When Ba6As2ON (space group P21/c) is calculated with r²SCAN+rVV10, the field gradient Vzz (As) is 3.09 ×10²¹ V/m², the field gradient's asymmetry (As) is 0.70, the quadrupole coupling size (As) is 23.2 MHz, the highest NQR line (As) is 12.5 MHz, the field gradient Vzz (O) is 0.35 ×10²¹ V/m² and the field gradient's asymmetry (O) is 0.47.

We ran r²SCAN on phase II sodium sulfate and found that its field gradient Vzz (S) is 0.39 ×10²¹ V/m², its field gradient's asymmetry (S) is 0.76, its quadrupole coupling size (S) is 0.660 MHz and its highest NQR line (S) is 0.360 MHz.